DFT results

- Cr5B3 in I4/mcm, at 6 GPa: r²SCAN-L DOS within ~0.4 eV of E_F 0.802 states/eV per atom
- As2BaCrCu in #119, collinear up-up-down state: HSE06 DOS within ~0.4 eV of E_F 0.315 states/eV per atom, spin polarisation in the vicinity of the Fermi level 16.27 %, maximum local spin moment 3.328 μB
- LaO4Y2 in #63: vdW-DF-cx DOS within ~0.4 eV of E_F 0.227 states/eV per atom
- Cu7O12Sc in #204, (110) in-plane biaxial strain of -1.5%: optPBE-vdW DOS within ~0.4 eV of E_F 0.404 states/eV per atom
- CoFeNi10Pd4 in #12, under uniaxial strain of +1% in the [010] direction, other dimensions fixed: PBEsol DOS within ~0.4 eV of E_F 1.293 states/eV per atom, spin polarisation in the vicinity of the Fermi level -52.85 %, maximum local spin moment 2.745 μB, strain energy 1.201 meV per atom, σ_uniaxial (tensile > 0) 3.144 GPa
- CaO6Sn2Zn3 in #99: LDA DOS within ~0.4 eV of E_F 0.038 states/eV per atom
- Al3AsB4N6 in #160: MS-PBEl DOS within ~0.4 eV of E_F 0.055 states/eV per atom
- AlTeS in P21/c: BEEF-vdW (remark: doubtful) DOS within ~0.4 eV of E_F 0.212 states/eV per atom
- BiPtS in #198: LAK DOS within ~0.4 eV of E_F 0.430 states/eV per atom
- InGa2Sb3As6 in P3m1: r²SCAN+D3(BJ) DOS within ~0.4 eV of E_F 0.300 states/eV per atom
- As4NbScTi4Zr2 in #38: PBEsol DOS within ~0.4 eV of E_F 0.636 states/eV per atom
- CrNi6W in #25: r2SCAN DOS within ~0.4 eV of E_F 0.875 states/eV per atom, maximum local spin moment 2.626 μB
- AsCHf4 in #109: r²SCAN+rVV10 DOS within ~0.4 eV of E_F 0.396 states/eV per atom
- FeNi2Pt3 in #2, ordered variant in C2/m: r2SCAN DOS within ~0.4 eV of E_F 0.823 states/eV per atom, spin polarisation in the vicinity of the Fermi level -57.10 %, maximum local spin moment 3.322 μB
- Pb2S8TiV in #164: LDA DOS within ~0.4 eV of E_F 0.425 states/eV per atom, spin polarisation in the vicinity of the Fermi level 44.20 %, maximum local spin moment 1.133 μB
- Ge7Nb10 in #162: HSE06 DOS within ~0.4 eV of E_F 0.415 states/eV per atom
- Al4CN3Ti8 in #164, uniaxial strain ∥ [1-100]: -2%: LDA DOS within ~0.4 eV of E_F 0.437 states/eV per atom
- Cr3S4 in R-3, at 8 GPa: LDA DOS within ~0.4 eV of E_F 0.622 states/eV per atom
- magnesium silicide (Mg2Si) in #62, uniaxial strain ∥ [001]: -0.8%: r2SCAN DOS within ~0.4 eV of E_F 0.157 states/eV per atom, strain energy 0.516 meV per atom, σ_uniaxial (tensile > 0) -1.034 GPa
- C2H6Te6 in #14: MS1 DOS within ~0.4 eV of E_F 0.198 states/eV per atom
- La4Zn3 in R-3: HISS DOS within ~0.4 eV of E_F 0.915 states/eV per atom
- AsIrLaPRu in #21: r2SCAN DOS within ~0.4 eV of E_F 0.465 states/eV per atom, total energy with respect to the C2221-ordered phase 6.651 meV per atom
- Al8Cu3Ti in #21, pressure: 12 GPa: AM05 DOS within ~0.4 eV of E_F 0.380 states/eV per atom
- Ir4MoNi2W5 in #8, under biaxial strain of +2.4% in the (001) plane, other dimensions fixed: r2SCAN DOS within ~0.4 eV of E_F 0.767 states/eV per atom, avg. in-plane stress (+ = tension) 14.48 GPa
- Ni12InSi3 in P4/mmm: HSE06 DOS within ~0.4 eV of E_F 0.502 states/eV per atom
- Hf4MgNi6Ti in #44, (001) in-plane biaxial strain of +1%: r2SCAN DOS within ~0.4 eV of E_F 0.707 states/eV per atom, strain energy 1.701 meV per atom, avg. in-plane stress (+ = tension) 1.881 GPa
- C4N5O3 in #2, pressure: 4.5 GPa: optB88-vdW DOS within ~0.4 eV of E_F 0.193 states/eV per atom
- AgAu3O4 in #2, P-1-type order, 57% pairs of dissimilar atoms: PBEsol DOS within ~0.4 eV of E_F 0.372 states/eV per atom, energy relative to the P-1 ordering with 46% unlike pairs -0.596 meV per atom
- CoNi3Si4Ti4 in #6: r2SCAN DOS within ~0.4 eV of E_F 0.608 states/eV per atom
- S3Se7Sn3Ta2 in #156: rev-vdW-DF2 DOS within ~0.4 eV of E_F 0.316 states/eV per atom
- Sn3Ge7Si2 in Cm, +1% biaxial strain in the (010) plane: LDA DOS within ~0.4 eV of E_F 0.152 states/eV per atom
- Mo3S7TeV in #156: BEEF-vdW DOS within ~0.4 eV of E_F 0.228 states/eV per atom, spin polarisation in the vicinity of the Fermi level -23.95 %, maximum local spin moment 0.770 μB